Calculated properties

Q: What does DFT (r2SCAN) give for RhSbSe [P2₁3]?
A: The ε_elec from r2SCAN is 19.48.

Q: What does DFT (r2SCAN) give for chalcopyrite BeSiAs₂ [I-42d]?
A: The ε_elec from r2SCAN is 9.62.

Q: What does DFT (r2SCAN) give for CuGaSnSe₄ [I-4]?
A: The ε_elec from r2SCAN is 9.01.

Q: What does DFT (r2SCAN) give for zinc-blende calcium selenide?
A: The ε_elec from r2SCAN is 3.64.
Experiment gives CaSe (rock-salt, Fm-3m) an electronic permittivity of 5.1.

Task: estimate the DFT (r2SCAN) result for Rb₂PbO₃ [Cmc2₁].
Answer: ε_elec from r2SCAN 3.47

Task: estimate the DFT (r2SCAN) result for CdZn₃Se₄ [P-43m].
Answer: ε_elec from r2SCAN 6.45

Task: estimate the DFT (r2SCAN) result for SrBe₂N₂ [I4/mcm].
Answer: ε_elec from r2SCAN 4.66

Q: What does DFT (r2SCAN) give for KIO3 [R3c]?
A: The ε_elec from r2SCAN is 3.28.